Q: What does r²SCAN give for BaZn11 (I41/amd)?
A: The energy of the cheapest swap of two unlike atoms is 3.42 eV.

Q: What does PBEsol give for TbPd5Ge (P4/mmm) (elements: metals)?
A: The energy of the cheapest swap of two unlike atoms is 2.99 eV.

Task: estimate the r²SCAN result for RbLiS (P4/nmm).
Answer: energy of the cheapest swap of two unlike atoms 2.42 eV

Q: What does r²SCAN give for CuRhTe4 (P21/c) (elements: metals)?
A: The energy of the cheapest swap of two unlike atoms is 0.41 eV.

Q: What does r2SCAN+rVV10 give for Ag2BeSnS4 (I-4) (elements: metals)?
A: The energy of the cheapest swap of two unlike atoms is 1.08 eV.

Task: estimate the r²SCAN result for CsCl-type zirconium cobalt (elements: metals).
Answer: energy of the cheapest swap of two unlike atoms 3.12 eV

Task: estimate the r²SCAN result for Sc3Fe8Al (R3m).
Answer: energy of the cheapest swap of two unlike atoms 0.58 eV

Q: What does r²SCAN give for Ag2HgGeSeS3 (Cm)?
A: The energy of the cheapest swap of two unlike atoms is 0.12 eV.

Task: estimate the r²SCAN result for Cu2BeSnSe4 (I-4).
Answer: energy of the cheapest swap of two unlike atoms 0.38 eV

Q: What does r²SCAN give for chalcopyrite cadmium germanium diphosphide?
A: The energy of the cheapest swap of two unlike atoms is 1.60 eV.

Q: What does r²SCAN give for Nd2Ga2Te (R-3m)?
A: The energy of the cheapest swap of two unlike atoms is 3.45 eV.

Q: What does r²SCAN give for Ag4CdGe2S7 (Cc)?
A: The energy of the cheapest swap of two unlike atoms is 0.01 eV.